Calculated properties

## β-ZrF4 (100) surface, reaction Zr* + 4 F* + 2 CF3COOH(g) → Zr vacancy + ZrF2(CF3COO)2(g) + 2 HF(g) at a top Zr atom (originally bonded to 6 F), 1.54 nm² cell
r²SCAN+rVV10 results
remark: this method missed its lab check on which materials etch
energy of the overall reaction per atom removed: 3.89 eV

## clean (110) facet of rutile-structured GeO2, reaction Ge* + 4 Hhfac(g) → Ge vacancy holding 4 H + Ge(hfac)4(g) at a top Ge atom (originally bonded to 5 O), 1.43 nm² cell
r²SCAN+rVV10 results
remark: this method missed its lab check on which materials etch; sensitive to the slab's thickness
energy of the overall reaction per atom removed: -1.29 eV

## (100) face of ZnCl2 in the δ phase, reaction Zn* + 2 Cl* + SMe2(g) → Zn vacancy + ZnCl2(SMe2)(g) at a top Zn atom (originally bonded to 4 Cl), 1.82 nm² cell
HSE06-D3(BJ)//r²SCAN+rVV10 results
remark: not checked against measurements
energy of the overall reaction per atom removed: 1.79 eV

## SnF4 (bulk) (space group I4/mmm), etch reaction SnF4(s) + 2 Hacnac(g) → SnF2(acnac)2(g) + 2 HF(g) (acnac = 4-iminopent-2-en-2-olate)
HSE06-D3(BJ)//r²SCAN+rVV10 results
remark: only r2SCAN+rVV10 has a lab check's verdict
energy of the overall reaction per atom removed: 0.69 eV

## MnCl2(10-14), reaction Mn* + 2 Cl* + NMe3(g) → Mn vacancy + MnCl2(NMe3)(g) at a top Mn atom (originally bonded to 5 Cl), 1.58 nm² cell
RPBE//r²SCAN+rVV10 results
remark: not checked against measurements
energy of the overall reaction per atom removed: 0.36 eV

## (010) YF3, reaction Y* + 3 F* + SiBr4(g) → Y vacancy + YF2Br(g) + SiFBr3(g) at a top Y atom (originally bonded to 8 F), 1.66 nm² cell
r²SCAN+rVV10 results
remark: this method missed its lab check on which materials etch
energy of the overall reaction per atom removed: 5.95 eV

## CrF3 (bulk) (space group R-3c), etch reaction CrF3(s) + 2 Hacac(g) → CrF(acac)2(g) + 2 HF(g)
ωB97M-V//r²SCAN+rVV10 results
remark: only r2SCAN+rVV10 has a lab check's verdict
energy of the overall reaction per atom removed: 2.06 eV

## β-phase ZrF4(100) with a single added ZrF4 unit, reaction Zr* + 4 F* + 4 Htfac(g) → Zr(tfac)4(g) + 4 HF(g) (tfac = trifluoroacetylacetonate) at the added Zr atom (originally bonded to 6 F), 1.54 nm² cell
RPBE//r²SCAN+rVV10 results
remark: r2SCAN+rVV10 missed its lab check on which materials etch
energy of the overall reaction per atom removed: 1.54 eV